We ran r²SCAN on trigonal ScMgPt2Al2 (P-3m1) and found that its principal EFG component Vzz at the Pt site is 27.9 ×10²¹ V/m² and its ηQ(Pt) is 0.00.

We ran r²SCAN on hexagonal MnCu3Au3 (P63/m) and found that its principal EFG component Vzz at the Au site is 5.73 ×10²¹ V/m², its ηQ(Au) is 0.45, its magnitude of e²qQ/h at the Au site is 75.8 MHz and its maximum gold nuclear quadrupole resonance (NQR) frequency is 39.1 MHz.

When LaPtGe3 (I4mm) is calculated with r²SCAN, the principal EFG component Vzz at the La site is -0.12 ×10²¹ V/m², the magnitude of e²qQ/h at the La site is 0.582 MHz, the maximum lanthanum nuclear quadrupole resonance (NQR) frequency is 0.125 MHz, the principal EFG component Vzz at the Pt site is -6.38 ×10²¹ V/m² and the ηQ(Pt) is 0.00.

When tetragonal CrAu4 (I4/m) is calculated with r²SCAN, the principal EFG component Vzz at the Au site is -2.84 ×10²¹ V/m² and the ηQ(Au) is 0.75.

When monoclinic RbAcHgO3 (P21/m) is calculated with r²SCAN, the principal EFG component Vzz at the Hg site is -77.6 ×10²¹ V/m² and the ηQ(Hg) is 0.00.

When orthorhombic ZrPtZn2 (Cmcm) is calculated with r²SCAN, the principal EFG component Vzz at the Pt site is -11.8 ×10²¹ V/m² and the ηQ(Pt) is 0.20.

When RhAu2Ga8 (C2/m) is calculated with r²SCAN, the principal EFG component Vzz at the Au site is 7.34 ×10²¹ V/m², the ηQ(Au) is 0.07, the magnitude of e²qQ/h at the Au site is 97.1 MHz and the maximum gold nuclear quadrupole resonance (NQR) frequency is 48.6 MHz.

We ran r²SCAN on trigonal SrYPt2Zn2 (P-3m1) and found that its principal EFG component Vzz at the Pt site is 18.9 ×10²¹ V/m² and its ηQ(Pt) is 0.00.

We ran r²SCAN on tetragonal NbNiIr2 (P4/mmm) and found that its principal EFG component Vzz at the Ir site is 13.7 ×10²¹ V/m², its ηQ(Ir) is 0.17, its magnitude of e²qQ/h at the Ir site is 270 MHz and its maximum iridium nuclear quadrupole resonance (NQR) frequency is 135 MHz.

We ran r²SCAN on rhombohedral La3Rh8Pt (R-3m) and found that its principal EFG component Vzz at the Pt site is -27.5 ×10²¹ V/m² and its ηQ(Pt) is 0.00.

When Ni2PtZn2 (C2/m) is calculated with r²SCAN, the principal EFG component Vzz at the Pt site is -8.40 ×10²¹ V/m² and the ηQ(Pt) is 0.91.

We ran r²SCAN on tetragonal YMg2Pt2 (I4/mmm) and found that its principal EFG component Vzz at the Pt site is -23.5 ×10²¹ V/m² and its ηQ(Pt) is 0.00.

We ran r²SCAN on trigonal BaAgAu2Ga2 (P-3m1) and found that its principal EFG component Vzz at the Au site is 7.77 ×10²¹ V/m², its ηQ(Au) is 0.00, its magnitude of e²qQ/h at the Au site is 103 MHz and its maximum gold nuclear quadrupole resonance (NQR) frequency is 51.4 MHz.

We ran r²SCAN on tetragonal PdAuZn (I4mm) and found that its principal EFG component Vzz at the Au site is -3.11 ×10²¹ V/m² and its ηQ(Au) is 0.00.

When rhombohedral Sc6OsO12 (R-3) is calculated with r²SCAN, the principal EFG component Vzz at the Os site is 16.8 ×10²¹ V/m² and the ηQ(Os) is 0.93.

We ran r²SCAN on RhIrGaAl (P4mm) and found that its principal EFG component Vzz at the Rh site is 0.47 ×10²¹ V/m², its principal EFG component Vzz at the Ir site is -2.65 ×10²¹ V/m², its ηQ(Ir) is 0.00, its magnitude of e²qQ/h at the Ir site is 52.3 MHz and its maximum iridium nuclear quadrupole resonance (NQR) frequency is 26.2 MHz.

We ran r²SCAN on BaAuZn3 (I4mm) and found that its principal EFG component Vzz at the Au site is -10.4 ×10²¹ V/m² and its ηQ(Au) is 0.00.

We ran r²SCAN on monoclinic La2IrGa (P21/m) and found that its principal EFG component Vzz at the Ir site is -32.8 ×10²¹ V/m², its ηQ(Ir) is 0.63, its magnitude of e²qQ/h at the Ir site is 647 MHz and its maximum iridium nuclear quadrupole resonance (NQR) frequency is 344 MHz.

When Sr8AuAs5 (I-4) is calculated with r2SCAN+rVV10, the principal EFG component Vzz at the Au site is -2.35 ×10²¹ V/m², the ηQ(Au) is 0.00, the magnitude of e²qQ/h at the Au site is 31.1 MHz and the maximum gold nuclear quadrupole resonance (NQR) frequency is 15.6 MHz.

When hexagonal LaPt2In3 (P6/mmm) is calculated with r²SCAN, the principal EFG component Vzz at the Pt site is -4.86 ×10²¹ V/m² and the ηQ(Pt) is 0.00.

We ran r²SCAN on Mg4NiIr (P4/mmm) and found that its principal EFG component Vzz at the Ir site is 14.4 ×10²¹ V/m² and its ηQ(Ir) is 0.00.

When TaIrCu (Imm2) is calculated with r²SCAN, the principal EFG component Vzz at the Ir site is 12.8 ×10²¹ V/m² and the ηQ(Ir) is 0.67.

When monoclinic Yb2IrGe2 (C2/m) is calculated with r²SCAN, the principal EFG component Vzz at the Ir site is 17.9 ×10²¹ V/m², the ηQ(Ir) is 0.46, the magnitude of e²qQ/h at the Ir site is 354 MHz and the maximum iridium nuclear quadrupole resonance (NQR) frequency is 183 MHz.

When orthorhombic YHfPt4Si2 (Amm2) is calculated with r²SCAN, the principal EFG component Vzz at the Hf site is -5.29 ×10²¹ V/m², the magnitude of e²qQ/h at the Hf site is 431 MHz and the maximum hafnium nuclear quadrupole resonance (NQR) frequency is 89.7 MHz.